DFT results

- ordered PtSe0.75S0.25 [I-42m, no. 121]: optB88-vdW E_form -0.24 eV per atom
- Mn6AlGaN2 [Fm-3m, no. 225]: rMS-RPBEl near-Fermi-level density of states (DOS, window half-width ≈ 0.2 eV) 0.585 states/eV per atom, spin polarisation in the vicinity of the Fermi level -50.86 %, largest single-site spin moment (m_max) 3.077 μ_B
- CdGeTeO6 [P312, no. 149]: r2SCAN reciprocal of the direction-averaged inverse hole effective mass 1.188 m_e
- Y2C3N6 [C2/m, no. 12], (001) biaxial strain, ε = +1.2%: r2SCAN longest N–neighbour distance in the first coordination sphere 1.240 angstrom, strain along the (001) plane normal -0.412 %
- Ag3Te2 [P-3m1, no. 164]: HSE06 volume per atom 24.8 Å³ per atom
- Na2MgC2O6 [R-3m, no. 166]: HSE06 calculated E_g 5.52 eV
- Mg4LaZn3 [P4/mmm, no. 123]: LDA calculated E_g 0.00 eV
- CdPb2SSe2 [Cmc21, no. 36]: r2SCAN conduction-band effective mass 0.26 m_e
- ScMoV4 [F-43m, no. 216]: PBEsol near-Fermi-level density of states (DOS, window half-width ≈ 0.2 eV) 1.847 states/eV per atom, polycrystalline shear modulus in the Voigt-Reuss-Hill approximation 10.99 GPa, Young's modulus E in the Hill approximation 32.28 GPa, elastic stiffness c11 177.4 GPa, elastic stiffness c12 165.9 GPa, elastic stiffness c44 16.99 GPa
- Ta6O [C2/m], +2.4% biaxial strain in the (001) plane, other dimensions held: optB88-vdW near-Fermi-level density of states (DOS, window half-width ≈ 0.2 eV) 0.554 states/eV per atom
- AgBS2 [C2/c, no. 15], (001) biaxial strain, ε = -3%: r2SCAN+D3(BJ) (remark: doubtful: it relaxed to a cell whose proportions differ from the given one's by over 8%) energy relative to the unstrained structure 10.52 meV per atom, average in-plane stress (tensile positive) -3.123 GPa
- Li2TlPO4 [I-42m], -1.5% uniaxial strain along [100]: LAK volume per atom 12.7 Å³ per atom
- ordered Mg0.75Cd0.25O [R-3m, no. 166]: PBEsol on HSE06 bands with spin–orbit coupling directionally averaged electron mobility at room temperature 161.1 cm²/Vs, electron mobility (⊥ c, 300 K) 156.7 cm²/Vs, electron mobility μ_e in the c direction at room temperature 169.8 cm²/Vs
- MnFe2Al3 [P4/mmm, no. 123]: PBEsol near-Fermi-level density of states (DOS, window half-width ≈ 0.2 eV) 0.922 states/eV per atom, spin polarisation in the vicinity of the Fermi level -68.44 %, polycrystalline shear modulus in the Voigt-Reuss-Hill approximation 99.64 GPa, Young's modulus E in the Hill approximation 251.3 GPa, elastic stiffness c11 257.6 GPa, elastic stiffness c12 131.9 GPa
- MgCdS2 [R3m], +1.5% biaxial strain in the (0001) plane: CHGNet 0.3.0 (machine-learned potential) volume per atom 25.0 Å³ per atom
- CuBS2 [I-42d], +2.25% biaxial strain in the (100) plane: r2SCAN total (electronic + ionic) dielectric constant 9.3
- NbZr5C6 [P-3m1]: HSE06 near-Fermi-level density of states (DOS, window half-width ≈ 0.4 eV) 0.168 states/eV per atom
- FePd3Al4 [P4/mmm]: HSE06 incompressibility 174 GPa
- Cd3TeS2 [C2, no. 5]: r2SCAN (remark: doubtful: the cell and its end members may not have kept one structure) energy of mixing ΔE_mix (reference states: CdTe and CdS, both in space group P3121) 34.20 meV per atom
- CuGeNS [P63mc, no. 186]: PBEsol volume per atom 19.6 Å³ per atom
- Cd3Zn2Se2Te3 [Imm2, no. 44], (010) biaxial strain, ε = +1%: Stillinger-Weber (force field) energy relative to the unstrained structure 1.551 meV per atom, average in-plane stress (tensile positive) 0.851 GPa
- VWCuPt [Pmmm, no. 47]: rev-vdW-DF2 near-Fermi-level density of states (DOS, window half-width ≈ 0.2 eV) 1.002 states/eV per atom, mean carrier speed at the Fermi energy 3.468 10⁵ m/s
- ZrSnO4 [Cmmm, no. 65]: PBEsol calculated E_g (direct) 2.200 eV
- ZnIn4N4S [R3m, no. 160], (0001) biaxial strain, ε = +2%: PET-OMAD-S (machine-learned potential) (remark: without LO-TO splitting) highest-frequency Γ mode without LO–TO splitting 566 cm⁻¹